With r2SCAN+U, we obtain for orthorhombic CsUF5 (No. 74) a mean atomic volume of 23.9 Å³/atom.
Calculations on tetragonal CaLa2SnN (No. 123) with r2SCAN+rVV10 yield a Ca 3d contribution to N(EF) in states per eV per Ca atom of 0.28, a La 5d contribution to N(EF) in states per eV per La atom of 0.75, a La 4f contribution to N(EF) in states per eV per La atom of 0.077, a Sn 5s contribution to N(EF) in states per eV per Sn atom of 0.008, a Sn 5p contribution to N(EF) in states per eV per Sn atom of 0.11 and a N 2p contribution to N(EF) in states per eV per N atom of 0.030.
Calculations on monoclinic Ti4Mo2Ga3C3 (No. 15) with DFT (r2SCAN) yield a plasma energy of 2.73 eV, a vF,rms of 3.44 ×10⁵ m/s, a product of resistivity and mean free path of 24.9 ×10⁻¹⁶ Ω m², a lowest plasma frequency ωp of 1.74 eV, an ωp,max of 3.22 eV and a best-axis ρλ of 18.5 ×10⁻¹⁶ Ω m².
Calculations on orthorhombic BaSrMgSbAs (No. 36) with r2SCAN+rVV10 yield an electron effective mass along a of 0.23 m_0, an effective mass of electrons along the crystallographic c axis of 0.82 m_0 and a b-axis electron effective mass of 0.92 m_0.
Calculations on K2CeNb5O15 (P4/mbm) with r2SCAN+U yield a nearest-neighbour Nb–O distance of 1.90 Å, a nearest-neighbour Ce–O distance of 2.62 Å and a nearest-neighbour K–O distance of 2.81 Å.
Calculations on the 193Ir Mössbauer spectrum of Ba3YIrO6 (R-3c) with DFT (r2SCAN) yield an Ir Mössbauer shift δ (w.r.t. Ir metal) of -1.81 mm/s.
Calculations on IrCuAg (P4/nmm) with DFT (r2SCAN) yield a Vzz at the Cu nucleus of 0.62 ×10²¹ V/m², an EFG asymmetry parameter η at the Cu site of 0.00, a magnitude of the Cu quadrupole coupling constant of 3.32 MHz, a position of the highest-frequency peak in the copper NQR spectrum of 1.66 MHz, a Vzz at the Ag nucleus of 1.47 ×10²¹ V/m² and an EFG asymmetry parameter η at the Ag site of 0.00.
Calculations on trigonal RbScVCl6 (No. 163) with r2SCAN+U+rVV10 yield a hull distance of 23 meV/atom and a D_calc of 2.51 g/cc.
Calculations on trigonal MgTaNbO6 (No. 163) with DFT (r2SCAN) yield an enthalpy of formation of -2.97 eV atom⁻¹.
Calculations on monoclinic Rb6H2ICl3 (No. 12) with r2SCAN+rVV10 yield a b-axis hole effective mass of 4.5 m_0.
Calculations on orthorhombic Ti6CuZn5 (No. 65) with DFT (r2SCAN) yield an average Bader volume of Ti of 11.9 Å³, an average Bader volume of Cu of 18.0 Å³ and an average Bader volume of Zn of 18.7 Å³.
With DFT (r2SCAN), we obtain for monoclinic Fr2C2O4·H2O (No. 15) a nearest-neighbour H–O distance of 0.98 Å, a nearest-neighbour C–O distance of 1.25 Å and a nearest-neighbour Fr–O distance of 3.18 Å.
With DFT (r2SCAN), we obtain for Zr3Ga2 (P4/mbm) a slope of ln(magnetic moment) vs. ln(volume) of 2.61 and a K of 115 GPa.
With r2SCAN+rVV10, we obtain for triclinic BaAg2GeTeS3 (No. 1) a mh* (17° from c*) of 0.32 m_0, a mh* (14° from b) of 0.47 m_0 and a hole effective mass at 13° from [10−1] of 0.97 m_0.
With DFT (r2SCAN), we obtain for monoclinic YAg2GeSe4 (No. 8) a Fermi-level density of states of 0.31 per eV per atom.
With DFT (r2SCAN), we obtain for hexagonal Hf6IrGa2 (No. 189) an ε2^inter(3 eV) of 16 and an ε2^inter(5 eV) of 11.